Calculated properties

Ga-doped tetragonal (P42/nmc) ZrO2 with Ga on 6.25% of cation sites and compensating vacancies on 1.56% of O sites, ε_xx = ε_yy = +2% referred to the polar phase's (111) plane, this phase's own lowest-energy orientation, one SQS realization, Zr30Ga2O63
functional: r2SCAN
remark: not checked against measurements; the tetragonal cell is distorted, and is tetragonal only on average
one third of the trace of the optical dielectric tensor: 4.94